First-principles data

formula  symmetry  case  functional  γ$_{surf}$ [J m-2]
Mn6Co6Ga3Ge  R-3m  (01-12) surface  r²SCAN  1.92